DFT results

Compound; Space group; Functional; ΔEf [eV atom⁻¹]
NaBeN; P4/nmm, no. 129; r²SCAN; -0.66
Sr4Ta2O9; C2/c; r²SCAN; -3.27
Rh₃Sn; I4/mmm, no. 139; GGA-PBE; -0.26
K2CdSiS4; C2; r2SCAN+rVV10; -1.15